DFT results

compound	space group	case	functional	result	measured
GeSb2Te4	-	sheet	HSE06 hybrid DFT	theoretical band gap 0.62 eV	-
Mg4Zn3O7	Imm2	-	MACE-MPA-0+D3(BJ) (machine-learned potential)	lowest optical phonon at the zone centre (negative if imaginary) 104.2 cm⁻¹	-
NbRu2Al	P4/mmm	-	SevenNet-l3i5 (machine-learned potential)	bulk modulus 253 GPa	-
CuGaS2	P63/mmc	-	PBE+U	mean electron mass 0.33 electron masses	CuGaS2 (I-42d): electron mass = 0.13 m_e (phase-shift-difference)